Calculated properties

| Formula | Symmetry | Case | Method | Remark | Result |
|---|---|---|---|---|---|
| Si | - | defect pair of the H interstitial and Sn on a lattice site, total spin moment of 1 μB in the 0 charge state and 0 μB in the -1 charge state | r2SCAN + one-dimensional multiphonon theory with HSE06 coupling | one charge is never the lowest (negative U); from an extrapolated curve; other routes probably dominate; such values missed their lab check badly, and real capture can be far faster | direct multiphonon capture cross-section at 300 K (electron capture at charge 0) 4.7e-18 cm²; direct multiphonon capture cross-section at 300 K (hole capture at charge -1) 8.2e-18 cm² |
| β-Si3N4 | P63/m | interstitial Si, net spin 0 μB at charge 0 and 1 μB at charge -1 | r2SCAN + one-dimensional multiphonon theory with HSE06 coupling | the spin is unsure; a lower electronic state was found; one vibration describes it poorly; from an extrapolated curve; near or past the s-wave limit, so it only shows fast capture; depends on where the coupling is taken; such values missed their lab check badly, and real capture can be far faster | direct multiphonon capture cross-section at 300 K (electron capture at charge 0) 4.5e-13 cm² |
| 4H-CSi | - | Ti interstitial, total spin moment of 1 μB in the +3 charge state and 2 μB in the +2 charge state | DD-r2SCAN + one-dimensional multiphonon theory with HSE06 coupling | the carrier changes its orbital on the way; from an extrapolated curve; the repulsion is overstated; such values missed their lab check badly, and real capture can be far faster | direct multiphonon capture cross-section at 300 K (hole capture at charge +2) 7.6e-21 cm² |
| monoclinic HfO<sub>2</sub> | - | native Hf interstitial, total spin moment of 0 μB in the +2 charge state and 1 μB in the +1 charge state | r2SCAN + one-dimensional multiphonon theory with HSE06 coupling | a lower electronic state was found; from an extrapolated curve; near or past the s-wave limit, so it only shows fast capture; such values missed their lab check badly, and real capture can be far faster | direct multiphonon capture cross-section at 300 K (electron capture at charge +2) 1.9e-13 cm² |
| gallium nitride (GaN) | - | Rh dopant on a Ga site, total spin moment of 1 μB in the +1 charge state and 2 μB in the 0 charge state | DD-r2SCAN + one-dimensional multiphonon theory with HSE06 coupling | from an extrapolated curve; other routes probably dominate; such values missed their lab check badly, and real capture can be far faster | direct multiphonon capture cross-section at 300 K (electron capture at charge +1) 2e-21 cm² |
| α-quartz SiO2 | P3221 | C on O's site, net spin 1 μB at charge +1 and 2 μB at charge 0, in a metastable form at charge 0 | HSE06 + one-dimensional multiphonon theory | one charge is never the lowest (negative U); one vibration describes it poorly; from an extrapolated curve; near or past the s-wave limit, so it only shows fast capture; such values missed their lab check badly, and real capture can be far faster | direct multiphonon capture cross-section at 300 K (electron capture at charge +1) 3e-13 cm²; direct multiphonon capture cross-section at 150 K (electron capture at charge +1) 6.7e-13 cm²; direct multiphonon capture cross-section at 450 K (electron capture at charge +1) 1.8e-13 cm²; direct multiphonon capture coefficient at 300 K (electron capture at charge +1) 5.1e-06 cm³/s; activation energy of the capture cross-section near 300 K (electron capture at charge +1) -0.03 eV |
| CuAu-type As<sub>2</sub>GaIn | - | Pt dopant on a Ga site, total spin moment of 0 μB in the +1 charge state and 1 μB in the 0 charge state | HISS + one-dimensional multiphonon theory with HSE06 coupling | the spin is unsure; such values missed their lab check badly, and real capture can be far faster | direct multiphonon capture cross-section at 300 K (hole capture at charge 0) 2.5e-14 cm² |
| α-Al<sub>2</sub>O<sub>3</sub> | R-3c | P dopant on an Al site, total spin moment of 0 μB in the +2 charge state and 1 μB in the +1 charge state | r2SCAN + one-dimensional multiphonon theory with HSE06 coupling | one charge is never the lowest (negative U); such values missed their lab check badly, and real capture can be far faster | direct multiphonon capture cross-section at 300 K (hole capture at charge +1) 1.2e-23 cm² |
| indium phosphide (InP) | - | Au dopant on an In site, total spin moment of 1 μB in the -1 charge state and 0 μB in the -2 charge state | HSE06 + one-dimensional multiphonon theory | from an extrapolated curve; other routes probably dominate; such values missed their lab check badly, and real capture can be far faster | direct multiphonon capture cross-section at 300 K (hole capture at charge -2) 4.1e-23 cm²; direct multiphonon capture cross-section at 450 K (hole capture at charge -2) 4.2e-21 cm²; direct multiphonon capture coefficient at 300 K (hole capture at charge -2) 5.8e-16 cm³/s; activation energy of the capture cross-section near 300 K (hole capture at charge -2) 0.29 eV |
| baddeleyite (O<sub>2</sub>Zr) | - | Os dopant on a Zr site, total spin moment of 1 μB in the +3 charge state and 2 μB in the +2 charge state | r2SCAN + one-dimensional multiphonon theory with HSE06 coupling | the host also self-traps holes; other routes probably dominate; the repulsion is overstated; such values missed their lab check badly, and real capture can be far faster | direct multiphonon capture cross-section at 300 K (hole capture at charge +2) 6.9e-23 cm² |
| indium gallium zinc oxide (InGaZnO<sub>4</sub>) | P2/m | defect pair of an O vacancy defect and a Hf dopant on an In site, ordered cation sublattice, In site [6 O, avg. 2.19 Å] and O site [1 Ga + 3 In, avg. 2.15 Å], net moment 1 μB (charge +2) and 0 μB (charge +1), charge +1 in a metastable configuration | HSE06 + one-dimensional multiphonon theory | one charge is never the lowest (negative U); the pair isn't bound at some charges; from an extrapolated curve; near or past the s-wave limit, so it only shows fast capture; such values missed their lab check badly, and real capture can be far faster | direct multiphonon capture cross-section at 300 K (electron capture at charge +2) 1.4e-12 cm²; direct multiphonon capture cross-section at 150 K (electron capture at charge +2) 1.6e-12 cm²; direct multiphonon capture cross-section at 450 K (electron capture at charge +2) 1.2e-12 cm²; direct multiphonon capture coefficient at 300 K (electron capture at charge +2) 3.3e-05 cm³/s; activation energy of the capture cross-section near 300 K (electron capture at charge +2) -0.01 eV |
| gallium arsenide (GaAs) | - | Ir interstitial, total spin moment of 1 μB in the +2 charge state and 2 μB in the +1 charge state | HISS + one-dimensional multiphonon theory with HSE06 coupling | the spin is unsure; from an extrapolated curve; such values missed their lab check badly, and real capture can be far faster | direct multiphonon capture cross-section at 300 K (hole capture at charge +1) 2.4e-15 cm² |
| β-Ga2O3 | C2/m | interstitial N, net spin 0 μB at charge +3 and 1 μB at charge +2, in a metastable form at charge +3 | r2SCAN + one-dimensional multiphonon theory with HSE06 coupling | the same atoms are lower as another defect; from an extrapolated curve; other routes probably dominate; depends on where the coupling is taken; such values missed their lab check badly, and real capture can be far faster | direct multiphonon capture cross-section at 300 K (electron capture at charge +3) 2e-16 cm² |
| hexagonal La<sub>2</sub>O<sub>3</sub> | P-3m1 | Mn dopant on a La site, total spin moment of 3 μB in the +1 charge state and 4 μB in the 0 charge state, with a metastable structure in the 0 charge state | DD-r2SCAN + one-dimensional multiphonon theory with HSE06 coupling | one charge is never the lowest (negative U); from an extrapolated curve; other routes probably dominate; such values missed their lab check badly, and real capture can be far faster | direct multiphonon capture cross-section at 300 K (electron capture at charge +1) 3.4e-24 cm² |
| hafnium zirconium oxide (HfZrO<sub>4</sub>) | Pc | Pt dopant on a Hf site, total spin moment of 1 μB in the -3 charge state and 0 μB in the -4 charge state | HSE06 + one-dimensional multiphonon theory | it has rearranged away from the named sites; one charge is never the lowest (negative U); one vibration describes it poorly; the repulsion is overstated; such values missed their lab check badly, and real capture can be far faster | direct multiphonon capture cross-section at 300 K (electron capture at charge -3) 2.3e-20 cm²; direct multiphonon capture cross-section at 150 K (electron capture at charge -3) 8.4e-22 cm²; direct multiphonon capture cross-section at 450 K (electron capture at charge -3) 1.1e-19 cm²; direct multiphonon capture coefficient at 300 K (electron capture at charge -3) 2e-13 cm³/s; activation energy of the capture cross-section near 300 K (electron capture at charge -3) 0.11 eV |